Within r2SCAN, Nb₃Mo [No. 225] is found to have a r2SCAN resistivity of a square wire of width 8 nm at 300 K, including any spin-orbit correction of 18.6 μΩ·cm, a r2SCAN Drude scattering time τ of electrons at 300 K, including any SOC correction of 5.6 fs, a ρ_ph(77 K) from Ziman's formula (r2SCAN, with any SOC correction) of 1.72 μΩ·cm, a Drude plasma energy at the r2SCAN level, with any correction for the spin-orbit interaction of 8.61 eV, a temperature coefficient of the phonon-limited resistivity at 300 K (r2SCAN, with any spin-orbit correction) of 0.365 % per K and a ρ_max/ρ_min over directions (r2SCAN, SOC-corrected where applicable) of 1.00.
Ti3NiAl2N [Fd-3m] was studied in r2SCAN, where its r2SCAN resistivity of a square wire of width 8 nm at 300 K, including any spin-orbit correction equals 124.8 μΩ·cm, its Drude relaxation time at 300 K equals 27.4 fs, its ρ_ph(77 K) from Ziman's formula (r2SCAN, with any SOC correction) equals 5.34 μΩ·cm, its plasma energy ħω_p (r2SCAN) equals 1.60 eV, its temperature coefficient of the phonon-limited resistivity at 300 K (r2SCAN, with any spin-orbit correction) equals 0.426 % per K and its ρ_max/ρ_min over directions (r2SCAN, SOC-corrected where applicable) equals 1.00.
Within r2SCAN, Ti₃GaO [No. 63] is found to have a r2SCAN resistivity of a square wire of width 8 nm at 300 K, including any spin-orbit correction of 31.9 μΩ·cm, a Drude relaxation time at 300 K of 8.4 fs, a ρ_ph(77 K) from Ziman's formula (r2SCAN, with any SOC correction) of 5.90 μΩ·cm, a plasma energy ħω_p (r2SCAN) of 3.26 eV, a temperature coefficient of the phonon-limited resistivity at 300 K (r2SCAN, with any spin-orbit correction) of 0.396 % per K and a ρ_max/ρ_min over directions (r2SCAN, SOC-corrected where applicable) of 5.35.
Within r2SCAN, Ti8Al [Cmcm] (spin-orbit: if heavy) is found to have a r2SCAN resistivity of a square wire of width 8 nm at 300 K, including any spin-orbit correction of 102.3 μΩ·cm.
Within r2SCAN, inverse perovskite La₃InO (spin-orbit: if heavy) is found to have a r2SCAN resistivity of a square wire of width 8 nm at 300 K, including any spin-orbit correction of 37.9 μΩ·cm.
delta′-Ti₂N was studied in r2SCAN, where its r2SCAN resistivity of a square wire of width 8 nm at 300 K, including any spin-orbit correction equals 50.7 μΩ·cm, its r2SCAN Drude scattering time τ of electrons at 300 K, including any SOC correction equals 13.4 fs, its ρ_ph(77 K) from Ziman's resistivity formula equals 3.95 μΩ·cm, its Drude plasma energy at the r2SCAN level, with any correction for the spin-orbit interaction equals 3.09 eV, its temperature coefficient of the phonon-limited resistivity at 300 K (r2SCAN, with any spin-orbit correction) equals 0.419 % per K and its ρ_max/ρ_min over directions (r2SCAN, SOC-corrected where applicable) equals 1.32.
Within r2SCAN, BaRh₂B₂ [No. 139] is found to have a r2SCAN resistivity of a square wire of width 8 nm at 300 K, including any spin-orbit correction of 38.1 μΩ·cm, a r2SCAN Drude scattering time τ of electrons at 300 K, including any SOC correction of 20.0 fs, a ρ_ph(77 K) from Ziman's formula (r2SCAN, with any SOC correction) of 2.82 μΩ·cm, a Drude plasma energy at the r2SCAN level, with any correction for the spin-orbit interaction of 3.13 eV, a temperature coefficient of the phonon-limited resistivity at 300 K (r2SCAN, with any spin-orbit correction) of 0.428 % per K and a ρ_max/ρ_min over directions (r2SCAN, SOC-corrected where applicable) of 2.38.
ScTi2N3 [P-3m1] was studied in r2SCAN, where its r2SCAN resistivity of a square wire of width 8 nm at 300 K, including any spin-orbit correction equals 34.8 μΩ·cm, its r2SCAN Drude scattering time τ of electrons at 300 K, including any SOC correction equals 6.9 fs, its ρ_ph(77 K) from Ziman's formula (r2SCAN, with any SOC correction) equals 2.01 μΩ·cm, its Drude plasma energy at the r2SCAN level, with any correction for the spin-orbit interaction equals 5.12 eV, its temperature coefficient of the phonon-limited resistivity at 300 K (r2SCAN, with any spin-orbit correction) equals 0.449 % per K and its resistivity anisotropy ρ_max/ρ_min equals 1.56.
ScGe [No. 63] was studied in r2SCAN, where its r2SCAN resistivity of a square wire of width 8 nm at 300 K, including any spin-orbit correction equals 16.9 μΩ·cm, its r2SCAN Drude scattering time τ of electrons at 300 K, including any SOC correction equals 14.2 fs, its ρ_ph(77 K) from Ziman's formula (r2SCAN, with any SOC correction) equals 2.67 μΩ·cm, its Drude plasma energy at the r2SCAN level, with any correction for the spin-orbit interaction equals 3.98 eV, its temperature coefficient of the phonon-limited resistivity at 300 K equals 0.377 % per K and its ρ_max/ρ_min over directions (r2SCAN, SOC-corrected where applicable) equals 5.73.
Sc₃Se₄ [No. 65] was studied in r2SCAN, where its r2SCAN resistivity of a square wire of width 8 nm at 300 K, including any spin-orbit correction equals 48.1 μΩ·cm, its r2SCAN Drude scattering time τ of electrons at 300 K, including any SOC correction equals 14.8 fs, its ρ_ph(77 K) from Ziman's formula (r2SCAN, with any SOC correction) equals 3.59 μΩ·cm, its Drude plasma energy at the r2SCAN level, with any correction for the spin-orbit interaction equals 3.40 eV, its temperature coefficient of the phonon-limited resistivity at 300 K (r2SCAN, with any spin-orbit correction) equals 0.373 % per K and its ρ_max/ρ_min over directions (r2SCAN, SOC-corrected where applicable) equals 1.12.
GaAl₂C [No. 194] was studied in r2SCAN, where its r2SCAN resistivity of a square wire of width 8 nm at 300 K, including any spin-orbit correction equals 25.2 μΩ·cm, its r2SCAN Drude scattering time τ of electrons at 300 K, including any SOC correction equals 8.2 fs, its ρ_ph(77 K) from Ziman's formula (r2SCAN, with any SOC correction) equals 3.59 μΩ·cm, its Drude plasma energy at the r2SCAN level, with any correction for the spin-orbit interaction equals 5.64 eV, its temperature coefficient of the phonon-limited resistivity at 300 K (r2SCAN, with any spin-orbit correction) equals 0.357 % per K and its ρ_max/ρ_min over directions (r2SCAN, SOC-corrected where applicable) equals 4.38.
Sc₄S₃ [No. 166] was studied in r2SCAN, where its r2SCAN resistivity of a square wire of width 8 nm at 300 K, including any spin-orbit correction equals 124.9 μΩ·cm, its r2SCAN Drude scattering time τ of electrons at 300 K, including any SOC correction equals 14.5 fs, its ρ_ph(77 K) from Ziman's formula (r2SCAN, with any SOC correction) equals 13.11 μΩ·cm, its Drude plasma energy at the r2SCAN level, with any correction for the spin-orbit interaction equals 1.88 eV, its temperature coefficient of the phonon-limited resistivity at 300 K (r2SCAN, with any spin-orbit correction) equals 0.374 % per K and its resistivity anisotropy ρ_max/ρ_min equals 1.26.
Within r2SCAN, Ru is found to have a r2SCAN resistivity of a square wire of width 8 nm at 300 K, including any spin-orbit correction of 8.7 μΩ·cm, a r2SCAN Drude scattering time τ of electrons at 300 K, including any SOC correction of 9.4 fs, a ρ_ph(77 K) from Ziman's formula (r2SCAN, with any SOC correction) of 0.67 μΩ·cm, a Drude plasma energy at the r2SCAN level, with any correction for the spin-orbit interaction of 9.00 eV, a temperature coefficient of the phonon-limited resistivity at 300 K of 0.383 % per K and a ρ_max/ρ_min over directions (r2SCAN, SOC-corrected where applicable) of 1.31.
YMgCd [No. 189] was studied in r2SCAN, where its r2SCAN resistivity of a square wire of width 8 nm at 300 K, including any spin-orbit correction equals 39.0 μΩ·cm, its r2SCAN Drude scattering time τ of electrons at 300 K, including any SOC correction equals 10.6 fs, its ρ_ph(77 K) from Ziman's formula (r2SCAN, with any SOC correction) equals 8.60 μΩ·cm, its Drude plasma energy at the r2SCAN level, with any correction for the spin-orbit interaction equals 3.18 eV, its temperature coefficient of the phonon-limited resistivity at 300 K (r2SCAN, with any spin-orbit correction) equals 0.351 % per K and its ρ_max/ρ_min over directions (r2SCAN, SOC-corrected where applicable) equals 1.92.
SmCu₄Ag [No. 216] was studied in r2SCAN, where its r2SCAN resistivity of a square wire of width 8 nm at 300 K, including any spin-orbit correction equals 49.6 μΩ·cm, its r2SCAN Drude scattering time τ of electrons at 300 K, including any SOC correction equals 16.4 fs, its ρ_ph(77 K) from Ziman's formula (r2SCAN, with any SOC correction) equals 5.08 μΩ·cm, its Drude plasma energy at the r2SCAN level, with any correction for the spin-orbit interaction equals 3.20 eV, its temperature coefficient of the phonon-limited resistivity at 300 K equals 0.354 % per K and its ρ_max/ρ_min over directions (r2SCAN, SOC-corrected where applicable) equals 1.00.
Within r2SCAN, Dy₂Rh₃In [No. 164] is found to have a r2SCAN resistivity of a square wire of width 8 nm at 300 K, including any spin-orbit correction of 48.5 μΩ·cm, a r2SCAN Drude scattering time τ of electrons at 300 K, including any SOC correction of 28.4 fs, a ρ_ph(77 K) from Ziman's formula (r2SCAN, with any SOC correction) of 3.26 μΩ·cm, a Drude plasma energy at the r2SCAN level, with any correction for the spin-orbit interaction of 3.19 eV, a temperature coefficient of the phonon-limited resistivity at 300 K (r2SCAN, with any spin-orbit correction) of 0.348 % per K and a resistivity anisotropy ρ_max/ρ_min of 1.00.
Within r2SCAN, V₃GaC [No. 63] is found to have a r2SCAN resistivity of a square wire of width 8 nm at 300 K, including any spin-orbit correction of 70.3 μΩ·cm, a r2SCAN Drude scattering time τ of electrons at 300 K, including any SOC correction of 9.2 fs, a ρ_ph(77 K) from Ziman's formula (r2SCAN, with any SOC correction) of 8.25 μΩ·cm, a Drude plasma energy at the r2SCAN level, with any correction for the spin-orbit interaction of 2.72 eV, a temperature coefficient of the phonon-limited resistivity at 300 K (r2SCAN, with any spin-orbit correction) of 0.393 % per K and a resistivity anisotropy ρ_max/ρ_min of 2.04.
Within r2SCAN, La₃AsS₂ [No. 71] is found to have a r2SCAN resistivity of a square wire of width 8 nm at 300 K, including any spin-orbit correction of 32.3 μΩ·cm, a r2SCAN Drude scattering time τ of electrons at 300 K, including any SOC correction of 12.1 fs, a ρ_ph(77 K) from Ziman's formula (r2SCAN, with any SOC correction) of 3.00 μΩ·cm, a Drude plasma energy at the r2SCAN level, with any correction for the spin-orbit interaction of 4.74 eV, a temperature coefficient of the phonon-limited resistivity at 300 K (r2SCAN, with any spin-orbit correction) of 0.358 % per K and a ρ_max/ρ_min over directions (r2SCAN, SOC-corrected where applicable) of 1.08.
Within r2SCAN, α-ThSi2-type LaSi₂ is found to have a r2SCAN resistivity of a square wire of width 8 nm at 300 K, including any spin-orbit correction of 36.7 μΩ·cm, a r2SCAN Drude scattering time τ of electrons at 300 K, including any SOC correction of 8.8 fs, a ρ_ph(77 K) from Ziman's formula (r2SCAN, with any SOC correction) of 2.88 μΩ·cm, a Drude plasma energy at the r2SCAN level, with any correction for the spin-orbit interaction of 4.96 eV, a temperature coefficient of the phonon-limited resistivity at 300 K (r2SCAN, with any spin-orbit correction) of 0.384 % per K and a ρ_max/ρ_min over directions (r2SCAN, SOC-corrected where applicable) of 1.08.
TiRh₂ [No. 65] (spin-orbit: if heavy) was studied in r2SCAN, where its r2SCAN resistivity of a square wire of width 8 nm at 300 K, including any spin-orbit correction equals 21.5 μΩ·cm.
Within r2SCAN, NaPd2In4 [P4/mmm] is found to have a r2SCAN resistivity of a square wire of width 8 nm at 300 K, including any spin-orbit correction of 24.3 μΩ·cm, a r2SCAN Drude scattering time τ of electrons at 300 K, including any SOC correction of 9.1 fs, a ρ_ph(77 K) from Ziman's resistivity formula of 2.74 μΩ·cm, a Drude plasma energy at the r2SCAN level, with any correction for the spin-orbit interaction of 6.53 eV, a temperature coefficient of the phonon-limited resistivity at 300 K (r2SCAN, with any spin-orbit correction) of 0.342 % per K and a ρ_max/ρ_min over directions (r2SCAN, SOC-corrected where applicable) of 1.43.
ordered Sc₁.₅Al₀.₅N [No. 194] was studied in r2SCAN, where its r2SCAN resistivity of a square wire of width 8 nm at 300 K, including any spin-orbit correction equals 31.5 μΩ·cm, its r2SCAN Drude scattering time τ of electrons at 300 K, including any SOC correction equals 10.5 fs, its ρ_ph(77 K) from Ziman's resistivity formula equals 4.61 μΩ·cm, its Drude plasma energy at the r2SCAN level, with any correction for the spin-orbit interaction equals 3.94 eV, its temperature coefficient of the phonon-limited resistivity at 300 K (r2SCAN, with any spin-orbit correction) equals 0.381 % per K and its ρ_max/ρ_min over directions (r2SCAN, SOC-corrected where applicable) equals 11.02.
Within r2SCAN, cubic BaNbO₃ is found to have a r2SCAN resistivity of a square wire of width 8 nm at 300 K, including any spin-orbit correction of 20.6 μΩ·cm, a Drude relaxation time at 300 K of 22.6 fs, a ρ_ph(77 K) from Ziman's formula (r2SCAN, with any SOC correction) of 0.51 μΩ·cm, a plasma energy ħω_p (r2SCAN) of 4.67 eV, a temperature coefficient of the phonon-limited resistivity at 300 K (r2SCAN, with any spin-orbit correction) of 0.504 % per K and a ρ_max/ρ_min over directions (r2SCAN, SOC-corrected where applicable) of 1.00.
Within r2SCAN, Y₃P₂Se [No. 164] is found to have a r2SCAN resistivity of a square wire of width 8 nm at 300 K, including any spin-orbit correction of 38.5 μΩ·cm, a r2SCAN Drude scattering time τ of electrons at 300 K, including any SOC correction of 21.6 fs, a ρ_ph(77 K) from Ziman's resistivity formula of 1.96 μΩ·cm, a Drude plasma energy at the r2SCAN level, with any correction for the spin-orbit interaction of 3.77 eV, a temperature coefficient of the phonon-limited resistivity at 300 K (r2SCAN, with any spin-orbit correction) of 0.381 % per K and a ρ_max/ρ_min over directions (r2SCAN, SOC-corrected where applicable) of 2.34.
Within r2SCAN, Nb₄SiC₃ MAX phase is found to have a r2SCAN resistivity of a square wire of width 8 nm at 300 K, including any spin-orbit correction of 44.4 μΩ·cm, a Drude relaxation time at 300 K of 5.51 fs, a ρ_ph(77 K) from Ziman's formula (r2SCAN, with any SOC correction) of 5.64 μΩ·cm, a plasma energy ħω_p (r2SCAN) of 4.19 eV, a temperature coefficient of the phonon-limited resistivity at 300 K (r2SCAN, with any spin-orbit correction) of 0.415 % per K and a ρ_max/ρ_min over directions (r2SCAN, SOC-corrected where applicable) of 1.69.
Zr₄SiC₃ [No. 194] was studied in r2SCAN, where its r2SCAN resistivity of a square wire of width 8 nm at 300 K, including any spin-orbit correction equals 46.6 μΩ·cm, its Drude relaxation time at 300 K equals 9.2 fs, its ρ_ph(77 K) from Ziman's formula (r2SCAN, with any SOC correction) equals 4.16 μΩ·cm, its plasma energy ħω_p (r2SCAN) equals 4.23 eV, its temperature coefficient of the phonon-limited resistivity at 300 K (r2SCAN, with any spin-orbit correction) equals 0.402 % per K and its ρ_max/ρ_min over directions (r2SCAN, SOC-corrected where applicable) equals 1.16.
Within r2SCAN, Nb₂VB₆ [No. 191] is found to have a r2SCAN resistivity of a square wire of width 8 nm at 300 K, including any spin-orbit correction of 18.6 μΩ·cm, a r2SCAN Drude scattering time τ of electrons at 300 K, including any SOC correction of 9.4 fs, a ρ_ph(77 K) from Ziman's formula (r2SCAN, with any SOC correction) of 0.84 μΩ·cm, a Drude plasma energy at the r2SCAN level, with any correction for the spin-orbit interaction of 6.69 eV, a temperature coefficient of the phonon-limited resistivity at 300 K (r2SCAN, with any spin-orbit correction) of 0.454 % per K and a ρ_max/ρ_min over directions (r2SCAN, SOC-corrected where applicable) of 1.36.
Within r2SCAN, Mg₃Ga [No. 221] is found to have a r2SCAN resistivity of a square wire of width 8 nm at 300 K, including any spin-orbit correction of 18.7 μΩ·cm, a r2SCAN Drude scattering time τ of electrons at 300 K, including any SOC correction of 9.9 fs, a ρ_ph(77 K) from Ziman's formula (r2SCAN, with any SOC correction) of 1.44 μΩ·cm, a Drude plasma energy at the r2SCAN level, with any correction for the spin-orbit interaction of 7.81 eV, a temperature coefficient of the phonon-limited resistivity at 300 K (r2SCAN, with any spin-orbit correction) of 0.356 % per K and a resistivity anisotropy ρ_max/ρ_min of 1.00.
Sc₃Se₂S₂ [No. 12] was studied in r2SCAN, where its r2SCAN resistivity of a square wire of width 8 nm at 300 K, including any spin-orbit correction equals 45.1 μΩ·cm, its r2SCAN Drude scattering time τ of electrons at 300 K, including any SOC correction equals 15.2 fs, its ρ_ph(77 K) from Ziman's formula (r2SCAN, with any SOC correction) equals 3.78 μΩ·cm, its Drude plasma energy at the r2SCAN level, with any correction for the spin-orbit interaction equals 3.13 eV, its temperature coefficient of the phonon-limited resistivity at 300 K (r2SCAN, with any spin-orbit correction) equals 0.383 % per K and its resistivity anisotropy ρ_max/ρ_min equals 1.81.
CaPdIn₂ [No. 63] was studied in r2SCAN, where its r2SCAN resistivity of a square wire of width 8 nm at 300 K, including any spin-orbit correction equals 25.5 μΩ·cm, its r2SCAN Drude scattering time τ of electrons at 300 K, including any SOC correction equals 13.1 fs, its ρ_ph(77 K) from Ziman's formula (r2SCAN, with any SOC correction) equals 3.14 μΩ·cm, its Drude plasma energy at the r2SCAN level, with any correction for the spin-orbit interaction equals 4.87 eV, its temperature coefficient of the phonon-limited resistivity at 300 K (r2SCAN, with any spin-orbit correction) equals 0.347 % per K and its ρ_max/ρ_min over directions (r2SCAN, SOC-corrected where applicable) equals 1.80.
Within r2SCAN, Sc₅Zr₃N₈ [No. 166] is found to have a r2SCAN resistivity of a square wire of width 8 nm at 300 K, including any spin-orbit correction of 28.5 μΩ·cm, a r2SCAN Drude scattering time τ of electrons at 300 K, including any SOC correction of 12.1 fs, a ρ_ph(77 K) from Ziman's formula (r2SCAN, with any SOC correction) of 0.51 μΩ·cm, a Drude plasma energy at the r2SCAN level, with any correction for the spin-orbit interaction of 5.86 eV, a temperature coefficient of the phonon-limited resistivity at 300 K of 0.500 % per K and a ρ_max/ρ_min over directions (r2SCAN, SOC-corrected where applicable) of 1.01.
YO [R-3m] was studied in r2SCAN, where its r2SCAN resistivity of a square wire of width 8 nm at 300 K, including any spin-orbit correction equals 59.9 μΩ·cm, its r2SCAN Drude scattering time τ of electrons at 300 K, including any SOC correction equals 27.5 fs, its ρ_ph(77 K) from Ziman's resistivity formula equals 6.57 μΩ·cm, its Drude plasma energy at the r2SCAN level, with any correction for the spin-orbit interaction equals 2.08 eV, its temperature coefficient of the phonon-limited resistivity at 300 K (r2SCAN, with any spin-orbit correction) equals 0.372 % per K and its ρ_max/ρ_min over directions (r2SCAN, SOC-corrected where applicable) equals 12.33.